Computed values

Compound & Space group & Case & Theory & Remark & Result \\
\hline
low-density amorphous structure of InGaZnO$_{4}$ at 5.53 grams per cubic centimetre & - & O atom (bonded to 1 In and 2 Ga; 3.63 Å from the defect) at interstitial H (charge -1; as a hydroxyl; nearest metals In at 2.6 Å, Ga at 2.6 Å, Ga at 3.1 Å, In at 3.3 Å and Ga at 3.4 Å) & HSE06 on r²SCAN geometries & such values missed their lab check; a learned potential made the glass; metals trap two of the electrons, and in HSE06 such forms are almost never as stable as charge +1 & NQCC C_Q for ¹⁷O 5.25 MHz \\
Ru(EtCp)2 adsorbed on hydroxylated bixbyite Y2O3(111), with 3.1 bridging OH per nm² & - & coverage 0.52 per nm², intact & HSE06-D3//r²SCAN+rVV10 & not checked against measurements & adsorption energy (negative if bound) -1.42 eV \\
intact Hf–O bond near the amorphous HfO$_{2}$/amorphous In$_{3}$GaZn$_{2}$O$_{8}$ interface & - & 1.7 Å into the amorphous HfO2 from interface 1, total charge 0, reaction: among the atoms of Hf-O + H2, a step that breaks Zn-O and H-H and forms In-H, Zn-O and O-H & RPBE & one path at one site in one model; not checked against measurements & reaction energy, ΔE 0.04 eV \\
monoclinic hafnia & P2$_{1}$/c, monoclinic & complex formed by a nitrogen dopant on an oxygen site and a nitrogen dopant on an oxygen site (N$_{\mathrm{O}}$–N$_{\mathrm{O}}$), +3 charge state, spin-1/2, at O sites with 3 and 3 Hf neighbors at average distances of 2.08 and 2.08 Å respectively, near-C1 symmetry & r²SCAN on HSE06 geometries & - & total spin population on the Hf atoms 0.10 electrons; total spin population on the N atoms 0.78 electrons; total spin population on the O atoms 0.12 electrons \\
zincblende SiGe & - & complex formed by a boron dopant on a germanium site and a silicon vacancy (B$_{\mathrm{Ge}}$–V$_{\mathrm{Si}}$), ordered-alloy cell, N↑ − N↓ equivalent to 1 μB with defect charge 0 and 2 μB with defect charge -1 & DD-r²SCAN & the spin is unsure & ΔQ (0/-1) 3.04 amu^½ Å; largest atomic displacement between the 0 and -1 charge states 0.19 angstrom \\
clean molybdenum (110) surface & - & full inhibitor layer of (dimethylamino)dimethyl(octyl)silane (bound by SiMe2(nOct)(NMe2) → SiC12H28N* + ½ H2), supercell area 1.54 nm², surface density 2.6 molecules per nm² & rev-vdW-DF2//r²SCAN+rVV10 & r2SCAN+rVV10 missed its lab check on layers' densities and losses & average energy change of the reaction per molecule -1.26 eV; reaction energy for returning the most weakly bound molecule to the layer -0.63 eV \\
zirconium disilicide & Cmcm, orthorhombic & germanium dopant on a silicon site (Ge$_{\mathrm{Si}}$), Si (4c), 1NN: Si, 2.39 Å & r²SCAN + defect scattering theory & not checked against measurements & isotropic average of the dilute-limit defect resistivity per at.% 0.322 μΩ cm per at.%; Δρ$_{0}$,a/c in the dilute limit 0.203 μΩ cm per at.%; specific residual resistivity along the b axis (dilute limit) 0.533 μΩ cm per at.%; residual resistivity increase per at.% of defects along [001], dilute limit 0.230 μΩ cm per at.% \\
nonpolar layered hexagonal Al$_{0.75}$Sc$_{0.25}$N in which the layers are held flat, beryllium substitutes for 6.25% of the cations and 2.08% of the nitrogen sites are left empty to compensate & - & fully relaxed Al$_{33}$Sc$_{12}$Be$_{3}$N$_{47}$ supercell, one special quasi-random structure & HSE06 on r²SCAN+rVV10 geometries & not checked against measurements & energy relative to the wurtzite phase 119.8 meV per formula unit \\
elementary step SiH$_{3}$OC(CH$_{3}$)(CHC(CH$_{3}$)(O))(ads) → acac(ads) + SiH$_{3}$(ads) on the Ir(211) surface & - & acac: acetylacetonate & r²SCAN+rVV10//rev-vdW-DF2 & the same calculation in rev-vdW-DF2 missed its lab check; the path may rise further; the barrier may be far too high, as the path may not begin at the reactant's lowest pose; it probably has a faster way to split; only an estimate, as no saddle converged; a reactant or product has no intact minimum; further bonds break past the saddle & E$_{a}$,app (from the gas-phase reactant) -2.98 eV \\
clean ruthenium (0001) surface & - & tetrakis(dimethylamido)hafnium adsorbed on a full inhibitor layer of trichloro(propyl)silane (bound by Si(nPr)Cl3 → SiC3H7Cl* + 2 Cl*; 1.3 per nm²), at a gas pressure of 10 Pa, in a 1.57 nm² simulation cell & transition-state theory on rev-vdW-DF2//r²SCAN+rVV10 & not checked against measurements; the inhibitors move aside, over an unknown barrier; with estimated vibrations & log10(equilibrium coverage) of the molecularly adsorbed species at 250 °C, as a fraction of sites and with reactions neglected -5.8 \\
aluminum-doped TiO$_{2}$ anatase (2 Al in place of titanium and 1 vacant oxygen site in 8 formula units) & - & lowest arrangement found, (101) film at +2% biaxial strain, space group P-1, the ideal anatase cell's axes, single domain at 0 K and fixed strain & r²SCAN+rVV10 with PBEsol's Born charges and ε∞ & this method missed its lab check; for one orientation of the dopants & smallest eigenvalue of the static dielectric tensor 14.7; intermediate principal static dielectric constant 19.3; largest principal static dielectric constant 24.3 \\
anatase TiO2 with 2 Zr for Ti in 8 formula units & - & one quasi-random cell, stress-free, space group P-1 & r²SCAN+rVV10 & not checked against measurements & normalized projection of the VBM onto O atoms 0.97; fractional contribution of titanium to the conduction band edge 0.96 \\